Task: estimate the r2SCAN+rVV10 result for alpha-PbO (P4/nmm) (-1.5% biaxial strain in the (110) plane).
Answer: lowest Γ-point phonon frequency excluding acoustic modes (imaginary reported as negative) 86.55 1/cm

Task: estimate the vdW-DF3-opt1 result for Mg2CuIn (Cmmm, No. 65).
Answer: formation enthalpy -0.01 eV atom⁻¹

Task: estimate the PBEsol result for KRbRuO2Cl4 (I-4m2, No. 119).
Answer: cell volume per atom 24.4 A^3/atom

Task: estimate the N12 result for AgPbSeF (P4/nmm) (-1% biaxial strain in the (001) plane) (remark: without LO-TO splitting).
Answer: highest-frequency Γ mode without LO–TO splitting 246 1/cm